Calculated properties

According to OFR2, Zr4HfC4 in I4/m has a density of states within about 0.2 eV of the Fermi level of 0.262 states/eV per atom. At the LDA level, Sc3Ni2Zn in P4/mmm shows a density of states within about 0.2 eV of the Fermi level of 0.661 states/eV per atom. At the LAK level, CrSi2-type WAl2 (at 4 GPa) shows a density of states within about 0.2 eV of the Fermi level of 0.681 states/eV per atom. At the PBEsol level, Sc2Ti2Ir3 in R-3m (-1.5% uniaxial strain along [1-100]) shows a density of states within about 0.2 eV of the Fermi level of 0.469 states/eV per atom, an energy relative to the unstrained cell of 2.432 meV/atom and a uniaxial stress, positive in tension of -2.888 GPa. According to OFR2, TaRh2 in Cmcm has a density of states within about 0.2 eV of the Fermi level of 0.674 states/eV per atom. At the r2SCAN+SOC level, Pd2Ni3In2 in C2/m (+1.5% shear strain between [100] and [010]) shows a density of states within about 0.2 eV of the Fermi level of 0.677 states/eV per atom. According to r2SCAN, Ti4FeCu3 in P4/mmm (remark: doubtful) has a density of states within about 0.2 eV of the Fermi level of 0.811 states/eV per atom, a spin polarisation near the Fermi level of -4.78 % and a largest spin moment on one atom of 1.692 μB. At the AM05 level, V2Ag5 in I4/mmm shows a density of states within about 0.2 eV of the Fermi level of 0.656 states/eV per atom. At the HSEsol level, Ni2Co4Al3 in P-3m1 (on the lattice of Ti2Co4Al3) shows a density of states within about 0.2 eV of the Fermi level of 0.363 states/eV per atom, a spin polarisation near the Fermi level of -29.01 % and a largest spin moment on one atom of 1.812 μB. According to GAM, Y5ScGa2O2 in Amm2 (+3% shear strain between [010] and [100]) has a density of states within about 0.2 eV of the Fermi level of 0.766 states/eV per atom. According to AM05+SOC, IrNi5 in P-62m (+1.5% biaxial strain in the (0001) plane) has a density of states within about 0.2 eV of the Fermi level of 1.636 states/eV per atom, a largest spin moment on one atom of 0.690 μB and a largest orbital moment on one atom, in size of 0.051 μB. At the r2SCAN level, SrCo3 in R-3m (on the lattice of SrCu3) shows a density of states within about 0.2 eV of the Fermi level of 0.514 states/eV per atom, a mean Fermi velocity of 4.964 10⁵ m/s, a spin polarisation near the Fermi level of -39.24 % and a largest spin moment on one atom of 1.860 μB. At the r2SCAN level, CrCo2Ge in P4/mmm (at 2 GPa) shows a density of states within about 0.2 eV of the Fermi level of 0.397 states/eV per atom, a mean Fermi velocity of 3.068 10⁵ m/s, a spin polarisation near the Fermi level of 90.13 % and a largest spin moment on one atom of 2.158 μB. According to optB88-vdW, HfFe4Zr in F-43m has a density of states within about 0.2 eV of the Fermi level of 0.733 states/eV per atom, a spin polarisation near the Fermi level of -6.12 % and a largest spin moment on one atom of 1.850 μB. At the PBEsol level, Zr3Pt2Si4 in C2/m (+1.5% biaxial strain in the (010) plane) shows a density of states within about 0.2 eV of the Fermi level of 0.300 states/eV per atom, an energy relative to the unstrained cell of 5.351 meV/atom and a mean in-plane stress, positive in tension of 3.318 GPa. According to BEEF-vdW, fluorite-type PtSn2 in Fm-3m has a density of states within about 0.2 eV of the Fermi level of 0.378 states/eV per atom and a mean Fermi velocity of 8.940 10⁵ m/s. According to r2SCAN, LaPtGaN in P4/nmm (-1.2% uniaxial strain along [100]) has a density of states within about 0.2 eV of the Fermi level of 0.301 states/eV per atom, an energy relative to the unstrained cell of 0.832 meV/atom and a uniaxial stress, positive in tension of -1.116 GPa. According to r2SCAN, Co4Ni3Pd in P2/m has a density of states within about 0.2 eV of the Fermi level of 0.861 states/eV per atom, a spin polarisation near the Fermi level of -69.33 % and a largest spin moment on one atom of 1.948 μB. At the r2SCAN level, Ca2IrGaO6 in C2/m (+0.75% biaxial strain in the (010) plane) shows a density of states within about 0.2 eV of the Fermi level of 0.382 states/eV per atom, a spin polarisation near the Fermi level of -97.81 %, a largest spin moment on one atom of 1.114 μB, an energy relative to the unstrained cell of 1.192 meV/atom and a mean in-plane stress, positive in tension of 2.394 GPa. According to r2SCAN+SOC, cubic Nb3Sn (+2.4% uniaxial strain along [001]) has a density of states within about 0.2 eV of the Fermi level of 1.139 states/eV per atom, an energy relative to the unstrained cell of 2.014 meV/atom and a uniaxial stress, positive in tension of 2.895 GPa. At the r2SCAN+rVV10 level, Nb2V3Mo in R-3m (on the lattice of Nb2Cr3Mo) shows a density of states within about 0.2 eV of the Fermi level of 0.646 states/eV per atom. According to PBEsol, V7Rh in I4/mmm has a density of states within about 0.2 eV of the Fermi level of 0.841 states/eV per atom. At the HLE17 level, Pt5Ag in P4/mmm shows a density of states within about 0.2 eV of the Fermi level of 1.423 states/eV per atom. According to WC, RhAs in Pnma has a density of states within about 0.2 eV of the Fermi level of 0.490 states/eV per atom. According to r2SCAN, Mg3Y2Co2 in Cmmm (+3.6% shear strain between [100] and [010]) has a density of states within about 0.2 eV of the Fermi level of 0.664 states/eV per atom, an energy relative to the unstrained cell of 2.568 meV/atom and a shear stress of 1.056 GPa. At the SOGGA level, RuSi in P21/c (on the lattice of FeSi) shows a density of states within about 0.2 eV of the Fermi level of 0.407 states/eV per atom. According to r2SCAN+rVV10, Ge2HgS2Te in P-3m1 (at 4.5 GPa) has a density of states within about 0.2 eV of the Fermi level of 0.172 states/eV per atom. At the PBEsol level, Sn7Si2C in R3m shows a density of states within about 0.2 eV of the Fermi level of 0.300 states/eV per atom. According to PBEsol+D3(BJ), InBi in P4/nmm (+4.5% biaxial strain in the (100) plane, other dimensions held) has a density of states within about 0.2 eV of the Fermi level of 0.308 states/eV per atom. According to HSE06, Hg4AgAl3 in P4/mmm has a density of states within about 0.2 eV of the Fermi level of 0.330 states/eV per atom. At the PBEsol+SOC level, MgCoIrSn in F-43m shows a density of states within about 0.2 eV of the Fermi level of 0.479 states/eV per atom, a largest spin moment on one atom of 0.359 μB and a largest orbital moment on one atom, in size of 0.007 μB. According to r2SCAN, YCr2Ge2 in I4/mmm (on the lattice of YCr2Si2) has a density of states within about 0.2 eV of the Fermi level of 0.406 states/eV per atom and a largest spin moment on one atom of 3.244 μB.